Within PET-OMAD-S (machine-learned potential), rhombohedral Na3LuCl6 (R-3, rhombohedral) is found to have a shear modulus (Hill average) of 10.42 GPa, a Young's modulus (Hill average) of 27.42 GPa, an elastic constant C11 of 35.58 GPa, an elastic constant C12 of 17.53 GPa, an elastic constant C13 of 18.91 GPa and an elastic constant C33 of 42.65 GPa. Within PBEsol+DMFT, the Co_Hf^{0} defect in cubic HfCoNi4 (F-43m, cubic) (periodic cell with 24 atoms) is found to have a largest lasting moment of a d shell in the paramagnet of 1.487 μB and a largest instantaneous moment of a d shell of 1.804 μB. Cr3Si-type Ta3Si was studied in PBEsol, where its volume equals 16.3 Å³/atom. Within PBEsol, rhombohedral YPd4Al3 (R-3m, rhombohedral) is found to have a density of states within about 0.4 eV of the Fermi level of 0.416 states/eV per atom. Within WC, the Br_S defect (3-fold site) in monoclinic Ag2Cr2SiS6 (C2/m, monoclinic) (1-in-18 replacement) (remark: not the ground state) is found to have a net spin moment of the cell of 17 μB and a largest spin moment on one atom of 2.727 μB. Within r2SCAN, orthorhombic Cd6Sn2S4TeSe3 (Fmm2, orthorhombic) is found to have a density of 6.270 g/cm³, a mean distance to the nearest neighbour of 2.777 Å, a lattice constant a of 8.078 Å, a lattice constant b of 11.42 Å, a lattice constant c of 16.13 Å and a mean distance from Se to its 6 nearest neighbours of 2.875 Å. Within LDA, the tetragonal Co2ZnSi (110) surface (P4/mmm, tetragonal) (t_film = 15.2 Å) is found to have a calculated band gap of 0.00 eV. Within PBEsol, the rhombohedral SrHfP2 (11-20) surface (R3m, rhombohedral) (t_film = 9.6 Å) is found to have a work function of 3.54 eV. Within r2SCAN, the Si_Ge defect in trigonal Ca3IrIn3Ge2 (P31m, trigonal) (1-in-6 replacement) is found to have a substitution energy of 0.43 eV. Within r2SCAN, CdHgSSe (Cm) (remark: doubtful: the gap is so narrow that the bands may be inverted) is found to have a hole mass (harmonic mean over directions) of 0.105 m_e. orthorhombic ScTe2 (Immm, orthorhombic) was studied in PET-OMAD-S (machine-learned potential), where its lowest optical phonon at the zone centre (negative if imaginary) equals 67.67 cm⁻¹. Within rMS-RPBEl, the tetragonal SrScIn (100) surface (P4/nmm, tetragonal) (t_film = 12.3 Å) is found to have an ionization energy of 3.07 eV. the tetragonal BeGeSb2 (110) surface (I-42d, tetragonal) (t_film = 8.2 Å) was studied in HSE06, where its ionization energy equals 4.96 eV. Within r2SCAN, tetragonal Ta3Nb3W4Mo2 (I4/mmm, tetragonal) is found to have a density of states within about 0.4 eV of the Fermi level of 0.732 states/eV per atom and an energy of mixing from Ta3W2Mo and Nb3W2Mo in the P4/mmm structure of 0.019 meV/atom. The V_Se^{0} defect (3-fold site) in tetragonal In2Se5 (I4/m, tetragonal) (28-site supercell, μ_In at the In-rich limit) was studied in mBEEF (remark: doubtful: it includes the strain energy of another functional's geometry), where its formation energy equals 0.35 eV. The (11-20) surface of KTlAu2Te2 (P-3m1) (4.7 Å film) was studied in HSE06 (remark: doubtful: it includes the strain energy of another functional's geometry), where its surface energy equals 0.15 J/m2. Cd3ZnS3Te (R3m) was studied in r2SCAN, where its calculated band gap equals 1.27 eV. hexagonal CrIr (P-6m2, hexagonal) was studied in r²SCAN+rVV10, where its volume equals 12.8 Å³/atom. Zn substituting for Si (next to 6 Ni and 2 Si) in PtNi3Si4 (P21/m) (1 in 16) was studied in PBEsol, where its density of states within about 0.4 eV of the Fermi level equals 0.262 states/eV per atom. cubic ZrRhZnIn (F-43m, cubic) was studied in SevenNet-l3i5 (machine-learned potential), where its lowest optical phonon at the zone centre (negative if imaginary) equals 85.19 cm⁻¹. Within PBEsol, the tetragonal EuAgSeF (100) surface (P4/nmm, tetragonal) (t_film = 10.2 Å) is found to have a net magnetic moment of 1.74 μB/atom. A neutral Mo vacancy (site 1 of 3) in Mo5RuIrAl (Pmm2) (32-atom cell, from the pure elements) was studied in PBEsol, where its formation energy equals 2.98 eV. tetragonal Fe3CoPtNi (P4mm, tetragonal) was studied in PET-OMat-S (machine-learned potential), where its elastic constant C44 equals 104.2 GPa, its Poisson's ratio (Hill average) equals 0.337, its longitudinal speed of sound in a polycrystal equals 5.050 km/s, its transverse speed of sound in a polycrystal equals 2.504 km/s and its elastic Debye temperature equals 362.4 K. Within PBEsol, the (010) surface of Ta2Ni2GeSi (Pmc21) (14.1 Å film) is found to have a surface energy of 2.68 J/m2.